ωB97M-V//PBE0-D3(BJ) predicts that the gas-phase reaction SeMe(NHMe) → SeMe + NHMe (remark: not checked against measurements) has a bond dissociation enthalpy at 298 K of 215.8 kJ/mol, a Gibbs energy of reaction at 298 K and 1 bar of 167 kJ/mol, a Gibbs energy of reaction at 500 K and 1 bar of 134 kJ/mol and a Gibbs energy of reaction at 700 K and 1 bar of 102 kJ/mol.
ωB97M-V//PBE0-D3(BJ) predicts that the gas-phase reaction CuCp → Cu + Cp (remark: not checked against measurements) has a bond dissociation enthalpy at 298 K of 235.2 kJ/mol, a Gibbs energy of reaction at 298 K and 1 bar of 191 kJ/mol, a Gibbs energy of reaction at 500 K and 1 bar of 161 kJ/mol and a Gibbs energy of reaction at 700 K and 1 bar of 132 kJ/mol.
PBE0-D3(BJ) predicts that the gas-phase reaction BiI2 → BiI + I (remark: not checked against measurements; spin-orbit coupling is treated only roughly) has a bond dissociation enthalpy at 298 K of 163.9 kJ/mol and a reaction entropy at 298 K and 1 bar of 101 J/(mol K).
PBE0-D3(BJ) predicts that the gas-phase reaction NbCl4(SMe) → NbCl4 + SMe (remark: not checked against measurements) has a bond dissociation enthalpy at 298 K of 199.8 kJ/mol and a reaction entropy at 298 K and 1 bar of 175 J/(mol K).
r2SCAN-D4//PBE0-D3(BJ) gives the gas-phase reaction Ga(NMe2)(OiPr)2 → Ga(NMe2)(OiPr) + OiPr (remark: not checked against measurements) a bond dissociation enthalpy at 298 K of 348.8 kJ/mol.
PBE0-D3(BJ) predicts that the gas-phase reaction VO(OiPr)3 → V(OiPr)3 + O (remark: not checked against measurements; the functionals disagree widely) has a bond dissociation enthalpy at 298 K of 576.7 kJ/mol and a reaction entropy at 298 K and 1 bar of 196 J/(mol K).
ωB97M-V//PBE0-D3(BJ) predicts that the gas-phase reaction MnCp(CO)2(thf) → MnCp(CO)2 + THF (thf: tetrahydrofuran) (remark: this method missed its lab check; unsure, as CCSD(T) disagrees; a ground state's spin is unsure) has a bond dissociation enthalpy at 298 K of 78.7 kJ/mol, a Gibbs energy of reaction at 298 K and 1 bar of 20 kJ/mol, a Gibbs energy of reaction at 500 K and 1 bar of -21 kJ/mol and a Gibbs energy of reaction at 700 K and 1 bar of -62 kJ/mol.
PBE0-D3(BJ) gives the gas-phase reaction ZnMe(nPr) → ZnMe + nPr (remark: the same calculation in ωB97M-V missed its lab check) a bond dissociation enthalpy at 298 K of 271.5 kJ/mol and a reaction entropy at 298 K and 1 bar of 162 J/(mol K).